triclinic YNbO4 (yttrium niobate) (space group P-1); DFT (PBEsol); energy of formation -3.3 eV/atom
rhombohedral Ti2Si3C5 (space group R3m); r2SCAN meta-GGA; mean electron mass 0.83 m_e
tetragonal CuSn2ZnO4 (space group P4mm), at 2 GPa; r2SCAN meta-GGA; density of states within about 0.2 eV of the Fermi level 0.202 states/eV per atom
orthorhombic GaBPSb (space group Pmm2); SCAN; calculated band gap 0.0 eV
orthorhombic Sn2GeSiSe8 (space group Cmm2); MACE-MPA-0 (machine-learned potential); volume 26 Å³/atom
In (space group Fm-3m); r2SCAN meta-GGA; density of states within about 0.2 eV of the Fermi level 0.432 states/eV per atom; mean Fermi velocity 15.21 10⁵ m/s
tetragonal CrO (chromium(II) oxide) (space group P42/mmc), +1.6% biaxial strain in the (001) plane; DFT (PBEsol); volume 11 Å³/atom
trigonal In4Se3S (space group P3m1); PBE+D3(BJ); elastic constant C13 12.98 GPa; elastic constant C33 35.02 GPa; elastic constant C44 10.47 GPa